{"compound": "Mg2BiCl", "space_group": "R3m", "method": "DFT-PBE", "volume [Å³/atom]": 27.8}
{"compound": "Hf2N2O", "space_group": "P-3m1", "method": "DFT-PBEsol", "volume [Å³/atom]": 11.6}
{"compound": "Al4Sb3As", "space_group": "P-43m", "method": "DFT-PBEsol", "mean electron mass [m_e]": 0.17}
{"compound": "SrTiO3", "space_group": "Imma", "system": "-1.5% uniaxial strain along [100], other dimensions held", "method": "DFT-PBEsol", "energy relative to the unstrained cell [meV/atom]": 3.103, "uniaxial stress, positive in tension [GPa]": -5.183}
{"compound": "TbAgMn6O8", "space_group": "R3", "method": "PBE+U", "energy of formation [eV/atom]": -1.89}
{"compound": "NbTi2MoN4", "space_group": "P4/mmm", "method": "DFT-PBEsol", "density of states within about 0.2 eV of the Fermi level [states/eV per atom]": 0.533}
{"compound": "wurtzite InAs", "system": "constrained to the InP lattice", "method": "PET-MAD-S 1.6 (machine-learned potential)", "shear modulus (Hill average) [GPa]": 21.64, "Young's modulus (Hill average) [GPa]": 59.94, "elastic constant C11 [GPa]": 117.7, "elastic constant C12 [GPa]": 77.67, "elastic constant C13 [GPa]": 61.73, "elastic constant C33 [GPa]": 144.9, "lab value": "unstrained InAs (F-43m): shear modulus = 28 GPa, Young's modulus = 74 GPa"}
{"compound": "ScInN2", "space_group": "C2/m", "system": "biaxially strained by +1% in the (001) plane", "method": "DFT-PBEsol", "longest distance from Sc to its first shell of neighbours [Å]": 2.299, "strain normal to the (001) plane [%]": -0.766}
{"compound": "Zr4O7Se", "space_group": "Pmm2", "method": "DFT-r2SCAN", "remark": "doubtful: it includes the strain energy of another functional's geometry", "energy of formation [eV/atom]": -3.34}
{"compound": "C", "space_group": "Fd-3m", "system": "biaxially strained by +1.5% in the (111) plane", "method": "PET-OMat-S+D3(BJ) (machine-learned potential)", "energy relative to the unstrained cell [meV/atom]": 9.340, "mean in-plane stress, positive in tension [GPa]": 17.22}
{"compound": "In4TeSeS2", "space_group": "P3m1", "system": "biaxially strained by +1.5% in the (0001) plane", "method": "PBE+D3(BJ)", "strain normal to the (0001) plane [%]": -1.294}
{"compound": "TiTaCu2", "space_group": "Fm-3m", "method": "MACE-MPA-0 (machine-learned potential)", "lowest optical phonon at the zone centre (negative if imaginary) [cm⁻¹]": 88.55}